1. BaAgScS3 (space group P2_1/m): HSE06 with spin–orbit coupling undoped Seebeck coefficient (900 K) -339 μV/K